Calculations on a sulfur substitutional adjacent to a platinum substitutional in diamond cubic Si (Fd3̄m) (charge -2, atom: S with 2 Si at 2.10 to 2.11 Å, part of the defect) with r²SCAN ΔSCF (remark: such values missed their lab check, which had only other elements; one k-point can split like atoms by about 0.3 eV) yield a S 2p initial-state CLS vs. S_Si (q = 0) of -2.24 eV.